Computed values

titanium tin sulfide (TiSn₂S₆) in C2/m was studied in PBE+D3(BJ), where its mean layer spacing equals 5.702 Å.
SnSSe in Pm was studied in r²SCAN+D3(BJ), where its mean layer spacing equals 6.115 Å.
SnGeSb₄Se₈ in Cm was studied in PBE+D3(BJ), where its mean layer spacing equals 12.96 Å.
In6TeSSe4 in Cm was studied in PBE+D3(BJ), where its mean layer spacing equals 12.81 Å.
Within rev-vdW-DF2, AlPN₂ in C2/m is found to have a mean layer spacing of 6.606 Å.
Mo2Se3Te in Cm was studied in PBE+D3(BJ), where its mean layer spacing equals 6.511 Å.
Within PBE+D3(BJ), WMo2S4Se2 in Cm is found to have a mean layer spacing of 6.144 Å.
MoCrO₅S in Pm was studied in PBE+D3(BJ), where its mean layer spacing equals 5.160 Å.